{"formula": "cadmium telluride (CdTe)", "sg": "F-43m, cubic", "case": "(110) APB, after sliding sideways from the ideal structure, under 2% tensile biaxial strain in the plane", "xc": "DFT (r2SCAN)", "expansion normal to the fault plane [angstrom]": 0.156}
{"formula": "aqueous cleavage of the Al-N bond of [Al(OH)3-NH2]⁻ (a cluster model of AlN in an alkali) by water", "case": "3 further explicit waters, in pure water, hydrolysis", "xc": "ωB97M-V/C-PCM//B3LYP-D4", "remark": "this method missed its lab check; includes the metal's uptake of water; the metal may hold too few waters", "free energy of the pre-reaction complex with respect to the isolated reactants at 25 °C [kJ mol⁻¹]": -48.2, "Gibbs energy of activation Δ‡G from separated reactants (aluminum–nitrogen bond cleavage, T = 25 °C) [kJ mol⁻¹]": -49.8, "relative Gibbs energy of the post-reaction complex (25 °C, separated reactants as zero) [kJ mol⁻¹]": -71.6}
{"formula": "gas-phase reaction Rh(MeCp)(chd) → Rh(cyclo[CH2CHCHCHCHCH]) + cyclo[C(CH3)CHCH2CHCH]", "case": "chd: 1,3-cyclohexadiene", "xc": "CCSD(T)//PBE0-D3(BJ)", "remark": "not checked against measurements; a ground state's spin is unsure", "enthalpy change for the reaction at 298 K [kJ mol⁻¹]": 366.2}
{"formula": "amorphous InGaZnO_x (In/Ga/Zn molar ratio 3/1/2)", "case": "Zn atom (bonded to 4 O; 3.47 Å from the defect) at an O vacancy holding one H (charge +1; as H on metal; the missing O was bonded to 2 In and 2 Zn; nearest metals Zn at 1.8 Å, In at 2.1 Å, In at 2.5 Å, Zn at 2.6 Å and In at 3.1 Å)", "xc": "HSE06 on r²SCAN geometries", "remark": "such values missed their lab check; a learned potential made the glass", "electric quadrupole interaction constant C_Q(⁶⁷Zn) [MHz]": 24.3}
{"formula": "bare (100) face of TiN", "case": "reaction Mo(PhEt)2 → C16H19Mo* + H* (by C-H scission, on the surface's metal atoms; Mo(PhEt)2 = bis(ethylbenzene)molybdenum) at a full inhibitor layer of 3-hexyne (bound by hexyne → C6H9* + ½ H2; 2.8 per nm²), less one molecule per cell,, 1.78 nm² cell, gas at 10 Pa", "xc": "transition-state theory on rev-vdW-DF2//r²SCAN+rVV10", "remark": "not checked against measurements; an unconfirmed saddle; with estimated vibrations", "Arrhenius activation energy for reaction from the adsorbed state (250 °C) [eV]": 1.34, "log10 of the forward rate constant from the adsorbed state (s⁻¹) at 250 °C": -0.1}
{"formula": "C", "sg": "Fd-3m", "case": "coherent twin boundary on (111)", "xc": "DFT (r2SCAN)", "expansion normal to the fault plane [angstrom]": 0.028}
{"formula": "the reaction CCHCCH2O* + O* → CCHCCHO* + OH* on Ru(10-11)", "xc": "harmonic transition-state theory on RPBE//rev-vdW-DF2", "log10 of the forward reaction rate per site in s⁻¹ at unit coverages and 200 °C": -3.3, "log10 of the forward reaction rate per site in s⁻¹ at unit coverages and 300 °C": -0.4, "log10 of the forward reaction rate per site in s⁻¹ at unit coverages and 400 °C": 1.7, "lg(k_rev/s⁻¹) at 300 °C, site-normalised, unit coverages": -0.6}
{"formula": "reaction ZrF4(OH2)(g) → ZrF3(OH2)(g) + F(g)", "xc": "PBE0-D3(BJ)//ωB97X-D3(BJ)", "remark": "not checked against measurements", "bond dissociation energy at 0 K [eV]": 6.58}